Computed values

Formula  Symmetry  System  Method  Minimum optical phonon frequency ω_min at the Γ point (imaginary modes negative) [cm⁻¹]
ordered Sn0.75Ge0.25Se  Pm  [010] axis strained uniaxially by -2.25%  LDA  35.17
Al3AsSb2  I-4m2  -  PBEsol  58.70
ZnIn2Se4  P-42m  biaxial ε_∥ = +2%, (001) plane  PET-OMat-S (machine-learned potential)  58.96
Cs2RbAsF6  Fm-3m  -  PBEsol  -55.09